Computed values

am-InGaZnO4, O atom (bonded to 1 In, 1 Ga and 1 Zn; to 1 In, 2 Ga and 1 Zn without the defect; 2.34 Å from the defect) at an O vacancy (charge +2; the missing O was bonded to 1 In, 1 Ga and 1 Zn; nearest metals In at 2.2 Å, Ga at 2.4 Å, Zn at 2.7 Å, Zn at 2.8 Å and In at 3.2 Å); r2SCAN (remark: such values missed their lab check; a learned potential made the glass); quadrupole coupling C_Q of ¹⁷O: 6.07 MHz; field-gradient asymmetry η: 0.32
monoclinic HfO2, Va_O–Va_O, charge -1, spin 1/2, on the O site with 4 Hf at a mean 2.20 Å and the O site with 4 Hf at a mean 2.20 Å, about Ci symmetry, nucleus: O with 3 Hf at 2.05 to 2.10 Å, 2.05 Å from the atom with the most spin, mean of 2 alike; HSE06; principal ¹⁷O hyperfine value (smallest in size): -0.92 MHz; principal ¹⁷O hyperfine value (middle in size): 3.43 MHz; principal ¹⁷O hyperfine value (largest in size): 4.06 MHz; core-polarization part of the isotropic ¹⁷O hyperfine coupling: -0.09 MHz
tantalum rhodium silicide TaRhSi (Pnma), relaxed using the r2SCAN functional, b the shortest axis and c the longest; r2SCAN; mean Fermi velocity: 3.28 ×10⁵ m/s
gas-phase dipolar dissociation e⁻ + C2F5CN → CF2CN⁻ + CF3⁺ + e⁻, parent molecule: pentafluoropropionitrile; PBE0-D3(BJ)//ωB97X-D3(BJ) (remark: not checked against measurements); thermochemical threshold energy at 0 K: 10.74 eV
monoclinic HfO2 (P21/c) with uncompensated O vacancies on 1.56% of O sites, coherent with the polar phase's (001) plane at 0% biaxial strain, in its own energetically preferred orientation, Hf32O63 simulation cell; r²SCAN+rVV10; density: 10.276 g/cm³; effective polar phonon frequency: 350 cm-1
wurtzite Al0.67Sc0.33N doped with Mg on 6.25% of cation sites and charge-compensated by vacancies on 2.08% of the N sites, no applied stress, one quasirandom Al29Sc16Mg3N47 supercell, single-domain homogeneous reversal by way of the h-BN-type structure; r2SCAN (remark: not checked against measurements); switching barrier: 83.9 meV per formula unit; energy of the reversed state relative to the start, with the dopants left in place: 18.2 meV per formula unit
non-crystalline In–Ga–Zn oxide with [In]:[Ga]:[Zn] = 1:2:1, O atom (bonded to 3 In and 1 Ga; 3.07 Å from the defect) at interstitial H (charge -1; as H on metal; nearest metals In at 1.8 Å, Ga at 2.2 Å, Ga at 2.7 Å, Zn at 3.1 Å and In at 3.1 Å); LAK on r²SCAN geometries (remark: such values missed their lab check; a learned potential made the glass; usually not the lowest form at this charge); quadrupole coupling C_Q of ¹⁷O: -1.41 MHz
MnP-type NiSi; TASK (remark: not checked against measurements); ballistic conductance per area (across the (111) plane): 0.603 ×10¹⁵ S/m²; ballistic conductance per area (mean over all planes): 0.591 ×10¹⁵ S/m²
monomeric trimethylaluminum on bare W(110), associative (non-dissociative) adsorption at 0.88 nm⁻²; rev-vdW-DF2 (remark: at best metastable, as a reacted form is lower in r2SCAN+rVV10); shortest bond from adsorbate Al to surface W: 2.70 Å
α-cristobalite SiO2(101) with 4.9 single silanols per nm², surface O atom (bonded to H and Si, and to Al of the adsorbate; 0.2 Å above the adsorbate-free surface's top heavy atom) beside the adsorbed product of the step O-SiMe3* + Al2Me6 → O-Al2Me5* + SiMe4 (earlier: SiMe3(NMe2) binds at O-H and loses NMe2 as HNMe2), coverage 0.61 per nm²; r²SCAN+rVV10 (remark: the product may have lower forms); bond length O-H: 0.97 Å; bond length O-Si: 1.68 Å; bond length O-Al (to the adsorbate): 1.98 Å
bare Ta(110), ordered monolayer of the thiol C10H5F17S (R-SH → RS* + ½ H2, R = 1H,1H,2H,2H-perfluorodecyl); BEEF-vdW on rev-vdW-DF2 geometries (remark: not checked against measurements; a small difference, which magnifies errors); reaction energy per added molecule (on going from 2.61 to 3.26 per nm², negative if favourable): -4.5 eV; reaction energy per added molecule (on going from 3.26 to 3.72 per nm², negative if favourable): -2.4 eV
non-crystalline In–Ga–Zn oxide with [In]:[Ga]:[Zn] = 1:3:2, Ga atom (bonded to 4 O at 1.83 to 1.90 Å) (the higher in coupling of 2 such), melt-quench model no. 1, without defects; HSE06 on r²SCAN geometries (remark: such values missed their lab check; a learned potential made the glass); quadrupole coupling C_Q of ⁷¹Ga: 14.8 MHz
a-Ta2O5 (4.7 OH/nm²), reaction O-H* + Ru(EtCp)2 → O-Ru(EtCp)* + EtCpH (Ru(EtCp)2 = bis(ethylcyclopentadienyl)ruthenium) at a full inhibitor layer of trimethoxy(propyl)silane (bound by Si(nPr)(OMe)3 + H* → SiC5H13O2* + CH4O; 1.6 per nm²), at a gas pressure of 10 Pa, in a 1.27 nm² simulation cell; transition-state theory on optB88-vdW//r²SCAN+rVV10 (remark: not checked against measurements; one patch of a glass that a learned potential made; the separated products may be too high; the slab has a lower form; with estimated vibrations); Arrhenius activation energy of desorption of the gaseous product (250 °C): 0.75 eV; log10 of the rate constant of desorption of the gaseous product in s⁻¹ (250 °C): 12.4
dissociation of SiH2N(CH3)2* into SiHN(CH3)2* and H* on Si-terminated hexagonal MoSi2(10-11); RPBE//rev-vdW-DF2 (remark: not checked against measurements; the surface itself rearranges); reaction energy (each species adsorbed separately): -0.51 eV
a-TiO2 (4.1 OH/nm²), reaction [C4H9S]* + TiCl4 → Cl* + [C4H9S]TiCl3 at a full inhibitor layer of butanethiol (bound by BuSH + OH* → C4H9S* + H2O; 2.7 per nm²), slab cell with a surface area of 1.46 nm²; ωB97M-V//r²SCAN+rVV10 (remark: not checked against measurements; in the adsorbed product the ligand only bridges to the surface; one patch of a glass that a learned potential made); reaction energy (from the separated reactants to the adsorbed products): -1.14 eV
the aqueous cleavage of the Si-C bond of SiF3-CH3 (a cluster model of a low-k organosilicate) by HF2⁻, 4 further explicit waters, etchant at 1 mol/L, associative path; PBE0-D3(BJ)/SMD//B3LYP-D4 (remark: this method missed its lab check); Gibbs energy of the product complex relative to the separated reactants (25 °C): -109.5 kJ/mol
bare Ru(0001) slab, reaction Hf(MeCp)2Me(OMe) → C14H19HfO* + H* (by C-H scission; Hf(MeCp)2Me(OMe) = methoxo(methyl)bis(methylcyclopentadienyl)hafnium) at a full inhibitor layer of ethanol (bound by EtOH → C2H5O* + ½ H2; 5.7 per nm²), at a gas pressure of 10 Pa, in a 1.57 nm² simulation cell; transition-state theory on r²SCAN+rVV10 (remark: not checked against measurements; an unconfirmed saddle; with estimated vibrations); Arrhenius activation energy of the reaction from the adsorbed state (250 °C): 1.30 eV; log10 of the prefactor of the reaction from the adsorbed state in s⁻¹ (250 °C): 10.5; log10 of the rate constant of the reaction from the adsorbed state in s⁻¹ (250 °C): -2.1; log10 of the reverse rate constant in s⁻¹ (250 °C): 9.2; log10 of the reaction probability per collision (250 °C): -16.2
gaseous ScH2(NH2), name: amidodihydridoscandium; ωB97M-V//ωB97X-D3(BJ); Sc 3d share of the extra electron's orbital in the relaxed anion: 45 %; Sc 4s share of the extra electron's orbital in the relaxed anion: 26 %; share of the extra electron's orbital in the relaxed anion that lies outside the free atoms' occupied shells: 27 %; root-mean-square radius of the extra electron's orbital in the relaxed anion: 2.1 Å
non-crystalline In–Ga–Zn oxide with [In]:[Ga]:[Zn] = 2:2:1, O atom (bonded to 2 In and 1 Ga; 2.54 Å from the defect) at interstitial H (charge -1; as H on metal; nearest metals In at 1.8 Å, In at 2.1 Å, Ga at 3.3 Å, Zn at 3.4 Å and In at 3.6 Å); HSE06 on r²SCAN geometries (remark: such values missed their lab check; a learned potential made the glass; usually not the lowest form at this charge); quadrupole coupling C_Q of ¹⁷O: 5.50 MHz
B19 MoRh, J ∥ [1-10] on (111), single crystal, Fuchs-Sondheimer-type diffuse surfaces with p = 0; PBEsol + a Boltzmann size-effect model (remark: not checked against measurements; its bulk resistivity comes from a calculation that missed its lab check; the lattice has imaginary phonons at 295 K in one or more functionals); thin-film resistivity at 295 K (5 nm thick): 18.2 μΩ cm; thin-film resistivity at 295 K (10 nm thick): 14.5 μΩ cm; thin-film resistivity at 295 K (20 nm thick): 12.6 μΩ cm
non-crystalline In–Ga–Zn oxide with [In]:[Ga]:[Zn] = 5:1:3, In atom (neighbours O at 2.06, 2.09, 2.12, 2.19 and 2.32 Å; nearest metal In at 3.06 Å; 2.27 Å from the defect) at an O vacancy (charge +2; the missing O was bonded to 3 In; nearest metals In at 2.3 Å, In at 2.6 Å, In at 2.6 Å, Zn at 2.9 Å and In at 2.9 Å); LAK ΔSCF on r²SCAN geometries (remark: not checked against measurements; a learned potential made the glass; without the cell's charged background, about 0.2 eV higher per unit of positive charge); core-level In 3d binding-energy shift (relative to its element's mean in the defect-free film): 0.16 eV
one Zr atom on free-standing monolayer 1H-MoS2 with two neighbouring S vacancies in the upper face, where it lands from above; r²SCAN+rVV10; Bader charge of Zr: 1.36 e; Hirshfeld moment of Zr: 0.00 μB; net spin moment: 0 μB; shortest Zr-Mo distance: 2.73 Å; shortest Zr-S distance: 2.81 Å
pair of neutral Ne and Y atoms in vacuum, interaction energy as a fraction of the bare internuclear repulsion, lowest state identified; scalar-relativistic r²SCAN (remark: not checked against measurements); screening function (1.1 Å apart): 0.00895; screening function (1.2 Å apart): 0.00661; screening function (1.3 Å apart): 0.00482; screening function (1.4 Å apart): 0.00345; screening function (1.5 Å apart): 0.00244; screening function (1.6 Å apart): 0.00171
Si-site Ag at the (011) twin boundary in the C54 phase of TiSi2, 1 solute atom per 1.13 nm², axes chosen with a < b < c; r2SCAN (remark: not checked against measurements); segregation energy from a substitutional site in bulk TiSi2 (negative if bound) (most stable site): -0.37 eV